Formula & Case & Functional & Remark & Arrhenius E$_{des}$ for intact molecular desorption at 250 °C [eV] & Decadic logarithm of the molecular desorption rate constant in s⁻¹ at 150 °C & Decadic logarithm of the molecular desorption rate constant in s⁻¹ at 250 °C & Decadic logarithm of the molecular desorption rate constant in s⁻¹ at 350 °C & Decadic logarithm of the molecular desorption rate constant in s⁻¹ at 450 °C \\
\hline
methylated amorphous SiO2 (a model of SiOCH), with 2.8 Si-CH3 and 1.4 OH per nm² & H2 adsorbed on a full inhibitor layer of CF3COOH (bound by CF3COOH + OH* → C2O2F3* + H2O; 0.7 per nm²), 1.45 nm² cell & transition-state theory on optB88-vdW//r²SCAN+rVV10 & r2SCAN+rVV10 missed its lab check on layers' densities and losses; one patch of a glass that a learned potential made; the slab may have a lower form & 0.05 & 11.4 & 11.5 & 11.6 & 11.6 \\